Within r2SCAN+U+rVV10 shifted to the HSE06 gap, Co(O2)F2 (space group P2/c) is found to have a theoretical offset of the absorption onset above the band gap of 0.05 eV.
Within r2SCAN+rVV10 shifted to the HSE06 gap, C18H13N3O3 (space group P-1) is found to have a theoretical offset of the absorption onset above the band gap of 0.09 eV and an optical absorption coefficient for vertical transitions at a wavelength of 589 nm of 2.9 per μm.